Simulation summary

Compound, Case, Method, Remark, Result
"freestanding (001)-oriented ZrO2 thin film 6 cation layers thick, cut from the ferroelectric orthorhombic Pca2_1 phase", "c as the polar axis, O exchanged for F on the negative surface and F⁻ adsorbed on the positive surface, 3 of each per 1×2 cell of area 53 Å²", r²SCAN+rVV10, not checked against measurements; the k-mesh can miss a band edge, "E_vac − E_CBM(bulk) at the positive polar face 3.14 eV; electron affinity χ of the negatively poled surface, referenced to the bulk conduction band minimum 3.44 eV"
"free-standing Hf0.5Zr0.5O2 slab (parent phase: antipolar orthorhombic Pbca, orientation: (100), cation layers: 6)", "top and bottom each with 1 replacement(s) of one O by 2 F per 27 Å² cell, alternating atomic layers of Hf and Zr, (hkl) in the 10.0 × 5.2 × 5.1 Å setting", r²SCAN+rVV10, not checked against measurements; the k-mesh can miss a band edge, electron affinity measured from the bulk E_C to the mean of the two surface vacuum levels 4.54 eV
"freestanding (110)-oriented HfO2 thin film 8 cation layers thick, cut from the ferroelectric orthorhombic Pca2_1 phase", "polar c axis, optimized in-plane lattice constants, as-cut surface areas used, unpassivated", one-shot HSE06 on r²SCAN+rVV10 orbitals and geometries, not checked against measurements; the k-mesh can miss a band edge, electron affinity measured from the bulk E_C to the mean of the two surface vacuum levels 0.80 eV